{"formula": "Si(111), with one OH on each top Si atom", "case": "ordered monolayer of the silanetriol C12H28O3Si (O-H* + R-Si(OH)3 → O-Si(OH)2R* + H2O, R = dodecyl)", "xc": "rev-vdW-DF2", "remark": "not checked against measurements; the silanes aren't cross-linked; a small difference, which magnifies errors", "reaction energy per additional molecule as coverage goes from 3.13 to 3.91 nm⁻² (negative if favourable) [eV]": -1.3}
{"formula": "adsorbate-free Al(111) surface", "case": "ordered monolayer of the phosphonic acid C11H25O3P (R-PO(OH)2 → RPO3H* + ½ H2, R = undecyl)", "xc": "BEEF-vdW on rev-vdW-DF2 geometries", "remark": "not checked against measurements; a thicker slab binds a little more weakly; a small difference, which magnifies errors", "reaction energy per additional molecule as coverage goes from 3.63 to 4.15 nm⁻² (negative if favourable) [eV]": -2.5, "reaction energy per additional molecule as coverage goes from 4.15 to 4.84 nm⁻² (negative if favourable) [eV]": -1.2}
{"formula": "adsorbate-free Ta(110) surface", "case": "ordered monolayer of the phosphonic acid C11H23O3P (R-PO(OH)2 → RPO3H* + ½ H2, R = undec-10-enyl)", "xc": "BEEF-vdW on rev-vdW-DF2 geometries", "remark": "not checked against measurements; a small difference, which magnifies errors", "reaction energy per additional molecule as coverage goes from 3.72 to 4.35 nm⁻² (negative if favourable) [eV]": -3.6, "reaction energy per additional molecule as coverage goes from 4.35 to 5.21 nm⁻² (negative if favourable) [eV]": -1.1}
{"formula": "adsorbate-free Mo(110) surface", "case": "ordered monolayer of C6H6O (R-OH → RO* + ½ H2, R = phenyl)", "xc": "r2SCAN+rVV10 on rev-vdW-DF2 geometries", "remark": "not checked against measurements; a small difference, which magnifies errors; at one density or more, a ring has leant over, and binds through its carbons", "reaction energy per additional molecule as coverage goes from 3.58 to 4.09 nm⁻² (negative if favourable) [eV]": -3.2, "reaction energy per additional molecule as coverage goes from 4.09 to 4.77 nm⁻² (negative if favourable) [eV]": -1.1}
{"formula": "adsorbate-free Cu(110) surface", "case": "ordered monolayer of the carboxylic acid C7H6O2 (R-COOH → RCOO* + ½ H2, R = phenyl)", "xc": "r2SCAN+rVV10 on rev-vdW-DF2 geometries", "remark": "not checked against measurements; a thicker slab binds a little more weakly; a small difference, which magnifies errors", "reaction energy per additional molecule as coverage goes from 3.19 to 3.72 nm⁻² (negative if favourable) [eV]": -1.4, "reaction energy per additional molecule as coverage goes from 3.72 to 4.46 nm⁻² (negative if favourable) [eV]": -2.1}
{"formula": "clean (110) facet of RuO₂", "case": "ordered monolayer of the phosphonic acid C18H39O3P (R-PO(OH)2 → RPO3H* + H*, R = octadecyl, H* on a surface anion)", "xc": "optB88-vdW on rev-vdW-DF2 geometries", "remark": "not checked against measurements; r2SCAN+rVV10's magnetism here may be an artefact; a small difference, which magnifies errors; at one density or more, not every molecule is bonded to the surface; at one density or more, protons moved, so the layer isn't quite the equation's product; at one density or more, without spin, though the layer may be magnetic; at one density or more, a proton has passed between the heads, so the equation gives their average form", "reaction energy per additional molecule as coverage goes from 3.40 to 5.10 nm⁻² (negative if favourable) [eV]": -3.2}
{"formula": "bare anatase TiO2(101)", "case": "ordered monolayer of the phosphonic acid C11H23O3P (R-PO(OH)2 → RPO3H* + H*, R = undec-10-enyl, H* on a surface anion)", "xc": "BEEF-vdW on rev-vdW-DF2 geometries", "remark": "not checked against measurements; a small difference, which magnifies errors; at one density or more, protons moved, so the layer isn't quite the equation's product", "reaction energy per additional molecule as coverage goes from 3.45 to 5.17 nm⁻² (negative if favourable) [eV]": -1.0}
{"formula": "(1̄11) face of bare monoclinic ZrO₂", "case": "ordered monolayer of the thiol C12H23F3S (R-SH → RS* + H*, R = 12,12,12-trifluorododecyl, H* on a surface anion)", "xc": "optB88-vdW on rev-vdW-DF2 geometries", "remark": "not checked against measurements; a small difference, which magnifies errors; at one density or more, protons moved, so the layer isn't quite the equation's product", "reaction energy per additional molecule as coverage goes from 2.25 to 4.51 nm⁻² (negative if favourable) [eV]": -1.7}
{"formula": "adsorbate-free Ni(111) surface", "case": "ordered monolayer of the phosphonic acid C12H24F3O3P (R-PO(OH)2 → RPO3H* + ½ H2, R = 12,12,12-trifluorododecyl)", "xc": "optB88-vdW on rev-vdW-DF2 geometries", "remark": "not checked against measurements; a small difference, which magnifies errors", "reaction energy per additional molecule as coverage goes from 3.21 to 3.85 nm⁻² (negative if favourable) [eV]": -2.4, "reaction energy per additional molecule as coverage goes from 3.85 to 4.81 nm⁻² (negative if favourable) [eV]": -3.0}
{"formula": "adsorbate-free Rh(111) surface", "case": "ordered monolayer of the amine C4H11N (R-NH2 → RNH2*, R = butyl)", "xc": "rev-vdW-DF2", "remark": "not checked against measurements; a small difference, which magnifies errors", "reaction energy per additional molecule as coverage goes from 4.02 to 4.60 nm⁻² (negative if favourable) [eV]": -0.7, "reaction energy per additional molecule as coverage goes from 4.60 to 5.36 nm⁻² (negative if favourable) [eV]": -0.9}
{"formula": "bare rutile GeO2(110)", "case": "ordered monolayer of the thiol C18H38S (R-SH → RS* + H*, R = octadecyl, H* on a surface anion)", "xc": "BEEF-vdW on rev-vdW-DF2 geometries", "remark": "not checked against measurements; sensitive to the slab's thickness; a small difference, which magnifies errors", "reaction energy per additional molecule as coverage goes from 2.80 to 3.74 nm⁻² (negative if favourable) [eV]": -1.0}
{"formula": "adsorbate-free Au(111) surface", "case": "ordered monolayer of the thiol C11H24OS (R-SH → RS* + ½ H2, R = 11-hydroxyundecyl)", "xc": "rev-vdW-DF2", "remark": "not checked against measurements; without the metal adatoms that real thiolates bind; without the herringbone reconstruction; a small difference, which magnifies errors", "reaction energy per additional molecule as coverage goes from 3.92 to 4.58 nm⁻² (negative if favourable) [eV]": -1.8, "reaction energy per additional molecule as coverage goes from 4.58 to 5.49 nm⁻² (negative if favourable) [eV]": -1.0}
{"formula": "bare tetragonal SrTiO3(001), TiO2-ended", "case": "ordered monolayer of the amine C6H7N (R-NH2 → RNH2*, R = phenyl)", "xc": "rev-vdW-DF2", "remark": "not checked against measurements; a small difference, which magnifies errors", "reaction energy per additional molecule as coverage goes from 2.20 to 3.30 nm⁻² (negative if favourable) [eV]": -1.3}
{"formula": "hydroxylated α-Al2O3(1-102), with 4.1 terminal OH and 4.1 bridging OH per nm²", "case": "ordered monolayer of the aminosilane C8H21NSi (O-H* + R-SiMe2(NMe2) → O-SiMe2R* + HNMe2, R = butyl)", "xc": "r2SCAN+rVV10 on rev-vdW-DF2 geometries", "remark": "not checked against measurements; a small difference, which magnifies errors", "reaction energy per additional molecule as coverage goes from 2.05 to 2.74 nm⁻² (negative if favourable) [eV]": -0.7}
{"formula": "bare rutile SnO₂(110)", "case": "ordered monolayer of the phosphonic acid C4H11O3P (R-PO(OH)2 → RPO3H* + H*, R = butyl, H* on a surface anion)", "xc": "rev-vdW-DF2", "remark": "not checked against measurements; sensitive to the slab's thickness; a small difference, which magnifies errors; at one density or more, a proton has passed between the heads, so the equation gives their average form; at one density or more, protons moved, so the layer isn't quite the equation's product", "reaction energy per additional molecule as coverage goes from 2.33 to 3.11 nm⁻² (negative if favourable) [eV]": -2.1}
{"formula": "clean (110) facet of NiAl", "case": "ordered monolayer of the thiol C12H26S (R-SH → RS* + ½ H2, R = dodecyl)", "xc": "rev-vdW-DF2", "remark": "not checked against measurements; a small difference, which magnifies errors", "reaction energy per additional molecule as coverage goes from 3.46 to 4.33 nm⁻² (negative if favourable) [eV]": -1.8}